First-principles data

With DFT-PBEsol, we obtain for rhombohedral perovskite AlLaO3 (under biaxial strain of -2% in the (0001) plane) a relative change in the (0001) interplanar spacing of 0.997 %. Calculations on LiScF4 [R-3m] (+4.5% shear strain between [0001] and [1-100]) with LAK (remark: doubtful) yield a hole conductivity effective mass (directional harmonic mean) of 2.381 m_e. Calculations on nickel bismuth oxide (Ni2Bi3O7) [Cmc2_1] with PBE+U yield an average volume per atom of 13.7 Å³ per atom. With DFT-PBEsol, we obtain for calcium strontium hafnium oxide (CaSrHf2O6) [P4/mmm] an electron effective mass of 0.48 m_e.